With r2SCAN+rVV10 with HSE06 band edges, we obtain for thallium incorporated on the lead sublattice (Tl<sub>Pb</sub>) in PbSnTe<sub>2</sub> [#160] (at the chemical potential limit most favorable to the defect) (remark: further charges may be stable) an E<sub>form</sub> at the VBM (q = -1) of -0.04 eV.
With r2SCAN, we obtain for a neutral barium-site vacancy (V<sub>Ba</sub>) in BaGe<sub>2</sub>Mn<sub>2</sub> [#139] (μ_Ba at the Ba-rich limit) a defect formation energy without geometry optimisation of 3.68 eV and a variation of the total magnetic moment of 0.0 Bohr magnetons.
Calculations on erbium incorporated on the lithium sublattice (Er<sub>Li</sub>) in LiZn(CO<sub>3</sub>)(OH) [#31] (at the chemical potential limit most favorable to the defect) with r2SCAN with HSE06 band edges (remark: further charges may be stable) yield an E<sub>form</sub> at the VBM (q = +2) of -2.84 eV, an E<sub>form</sub> at the VBM (q = +1) of 1.34 eV and an E<sub>form</sub> at the VBM (q = 0) of 5.62 eV.
With r2SCAN+rVV10, we obtain for the (11-20) AgBa<sub>3</sub>S<sub>6</sub>U surface [#167] (terminated by 2 Ba, with 2 S beneath, from the bulk band edges) a VBM depth below vacuum of 3.73 eV.
Calculations on Th(C2O4)2·2H2O [C2/c] with r2SCAN+rVV10 yield an electron affinity (EA) of a single layer of 2.95 eV, a layer thickness d (between outermost atomic centres) of 5.77 angstrom, a layer-to-layer distance in the crystal of 4.97 angstrom and a minimum interatomic separation between neighbouring layers of 1.83 angstrom.
With r2SCAN+rVV10, we obtain for the (0 0 1) palladium ditelluride surface [#64] (Te-terminated, with Pd beneath) a cleavage energy of 34.0 meV/Å^2 and a mean of the two principal surface stresses (tension positive) of 0.6 N/m.
Calculations on a samarium-on-silver substitution in AgInTeS [Cc] with r2SCAN+rVV10 with HSE06 band edges (remark: further charges may be stable) yield a ZPL for capture of a valence-band hole (initial charge state 0) of 0.87 eV, a structural relaxation energy after a defect of charge 0 captures a hole of 0.46 eV, a mean phonon energy E<sub>ph</sub> for capture of a hole by the 0 charge state of 15 meV, a S (Huang–Rhys, lower bound) for h⁺ capture at q = 0 of 30.2, a classical barrier ΔE<sub>b</sub> for non-radiative hole capture in the 0 charge state of 0.09 eV and an emission maximum assuming radiative hole capture by a center of charge 0 of 0.41 eV.
Calculations on Se vacancy in Ge4SeS3 [P-1] with r2SCAN+rVV10 with HSE06 band edges (remark: further charges may be stable) yield a luminescence band width at 300 K for capture of a hole by the defect with charge -1 of 0.42 eV.